DFT results

At the SevenNet-l3i5 (machine-learned potential) level, Al3CoIrNi (space group #38) shows a volume of 12.6 Å³/atom.

According to PET-MAD-S 1.6 (machine-learned potential), MgZnAg4Si2S8 (space group Amm2) has a volume of 21.2 Å³/atom.

At the DFT (LDA) level, AsSbSiZn (space group #24) shows a volume of 24.0 Å³/atom.

According to hybrid DFT (HSE06), AgCuIn2Te4 (space group #121) has a volume of 32.2 Å³/atom.

At the HISS level, Pb2SeTe (space group #47) shows a volume of 31.7 Å³/atom.

At the DFT-PBEsol level, FeMo2 (space group #69) (remark: doubtful: the cells may differ in a second way, such as a distortion that only some of them made, so their differences needn't come from the stated change) shows a volume of 13.5 Å³/atom.

According to PET-OMAD-S (machine-learned potential), Al2BaSr (space group #63) has a volume of 39.0 Å³/atom.

At the MACE-MPA-0 (machine-learned potential) level, ScNi2Pt3 (space group Cmmm) shows a volume of 15.8 Å³/atom.